When gaseous AsO⁻ (triplet, anion of: arsenic monoxide) is calculated with ωB97X-D3(BJ), the arsenic–oxygen distance is 1.681 Å. When gaseous AsOI2 (name: diiodooxoarsenic) is calculated with ωB97X-D3(BJ), the arsenic–oxygen distance is 1.622 Å, the r(As-I) (center to ligand) is 2.519 Å, the I–As–I valence angle is 105 degrees and the bond angle ∠(I–As–O) is 112 degrees.